O solute atom at the [001] symmetric tilt Σ5 (310) grain boundary in face-centred cubic Ir, most stable interstitial segregation site, A = 0.94 nm² per solute atom; r2SCAN (remark: this method missed its lab check); ΔE_seg (bulk Ir substitutional reference, negative = exothermic segregation) -1.51 eV